DFT (r2SCAN) run on potassium dimolybdate [P-1, no. 2] finished: theoretical band gap = 3.81 eV
DD-RSH-CAM with spin-orbit coupling run on perovskite bismuth indate [Pna21, no. 33] finished: theoretical band gap = 4.42 eV
DFT (r2SCAN) run on BaInO6SbSr [F-43m, no. 216] finished: theoretical band gap = 1.93 eV
G0W0 with spin-orbit coupling run on AgLaO4Ti [P4/nmm, no. 129] finished: theoretical band gap = 3.16 eV
hybrid DFT (HSE06) run on Co8AuGe8Te7 [P1] finished: theoretical band gap = 0.00 eV
r2SCAN+rVV10 run on Hf2Se2Si [R-3m, no. 166] finished: theoretical band gap = 0.00 eV
hybrid DFT (HSE06) run on Ge2HN3 [Cmc21, no. 36] finished: theoretical band gap = 4.56 eV
G0W0 with spin-orbit coupling run on AsInSe3 [Cmc21, no. 36] finished: theoretical band gap = 1.21 eV